Q: What does r2SCAN give for Pt3Ag2Au in P-3m1, #164?
A: The DOS at the Fermi level is 0.40 per eV per atom.

Task: estimate the r2SCAN result for MgGa12Al7 in R-3.
Answer: DOS at the Fermi level 0.35 per eV per atom

Task: estimate the r2SCAN result for ZrTiSbAs in P63mc, #186.
Answer: DOS at the Fermi level 0.34 per eV per atom

Q: What does r2SCAN give for Ti11Co4In9 in Cmmm, #65?
A: The DOS at the Fermi level is 0.42 per eV per atom.

Task: estimate the r2SCAN result for HfVP in Pnma, #62.
Answer: DOS at the Fermi level 0.42 per eV per atom

Q: What does r2SCAN give for YScAs2 in R-3m, #166?
A: The DOS at the Fermi level is 0.094 per eV per atom.

Task: estimate the r2SCAN result for ZrTi2Co in Cmcm.
Answer: DOS at the Fermi level 0.90 per eV per atom

Task: estimate the r2SCAN result for Ag3RhF7 in Cm.
Answer: DOS at the Fermi level 0.57 per eV per atom

Task: estimate the r2SCAN result for Ca3Ni2Rh2As4 in P-3m1, #164.
Answer: DOS at the Fermi level 0.64 per eV per atom

Q: What does r2SCAN give for Sc4GaSbN in Cmcm, #63?
A: The DOS at the Fermi level is 0.57 per eV per atom.

Task: estimate the r2SCAN result for AuTa2S4 in Imm2.
Answer: DOS at the Fermi level 0.46 per eV per atom

Q: What does r2SCAN give for Sc5Au6Al in Immm?
A: The DOS at the Fermi level is 0.52 per eV per atom.

Task: estimate the r2SCAN result for HfNb2Zn in P4/mmm, #123.
Answer: DOS at the Fermi level 0.73 per eV per atom

Task: estimate the r2SCAN result for Sr2CaGe2N2 in P21/m, #11.
Answer: DOS at the Fermi level 0.14 per eV per atom

Task: estimate the r2SCAN result for SrAgGa4 in Cmcm, #63.
Answer: DOS at the Fermi level 0.25 per eV per atom

Q: What does r2SCAN give for Sc2FeAgC in P4/mmm, #123?
A: The DOS at the Fermi level is 0.34 per eV per atom.